First-principles data

## bare Mo(110), surface Mo atom (bonded to H and 10 Mo, and to C of the adsorbate; level with the adsorbate-free surface's top heavy atom; one of 2 alike) beside the adsorbed product of the step Pt(MeCp)Me3 → Pt(MeCp)Me2* + Me*, coverage 0.89 per nm²
r2SCAN ΔSCF on r2SCAN+rVV10 geometries results
remark: its lab check passed, but had no case like this; the product may have lower forms
molybdenum 3d5/2 electron binding energy below the Fermi level after calibration against a single experimental peak: 227.77 eV
molybdenum 3d5/2 core-electron binding energy shift (ΔCEBE) from the same level in the substrate: -0.13 eV
initial-state term of ΔEB(Mo 3d5/2) relative to the substrate line: -0.02 eV
final-state term of ΔEB(Mo 3d5/2) relative to the substrate peak: -0.11 eV